1. Ba$_{2}$SrIrSe$_{6}$ in No. 225: HSE06 hybrid DFT (remark: doubtful: a missing or small moment may come from starting with too little spin, or none) calculated E$_{gap}$ 0.00 eV
2. La$_{4}$Au$_{3}$Ga in No. 25: r2SCAN meta-GGA formation energy -0.82 eV per atom
3. CoCu$_{5}$Pd$_{3}$ in No. 44: CHGNet 0.3.0 (machine-learned potential) volume 13.0 Å³/atom
4. Gd$_{6}$TaO$_{12}$ in No. 148: DFT (PBEsol) electronic DOS in a window of about ±0.4 eV centered on the Fermi energy 0.260 states/eV per atom, spin polarization near the Fermi level 94.36 %, largest local spin magnetic moment μ$_{spin}$ 6.738 μ_B